Calculated properties

Crystal & Space group & System & Method & Remark & Surface energy γ [J/m^2] \\
\hline
Sc5BiSe4 & Immm & (001) surface, 9.7 Å film & HSEsol & doubtful: it includes the strain energy of another functional's geometry & 0.95 \\